DFT results

Compound & Symmetry & System & Method & E_surf [J/m2] \\
\hline
Sr2Ni9Ga & Cmmm & (010) surface & DFT-r2SCAN & 1.4 \\